Calculated properties

Crystal	System	Theory	Remark	a_iso (177Hf, atom with the most spin, q = +1) [MHz]
O vacancy with 2 added H atoms near the monoclinic HfO2(001)/amorphous SiO2 interface	5.9 Å from interface 1 in m-HfO2	HSE06	one site in one model; its depth differs with its charge; this method missed its lab check	-52.4